| crystal | symmetry | theory | result |
|---|---|---|---|
| Ru3Ni2Co2 | R-3m | DFT (r2SCAN) | magnetic moment 0.74 μB/atom |
| K₂AgCuTe₂ | #187 | AM05 | elastic Debye temperature 212.7 K |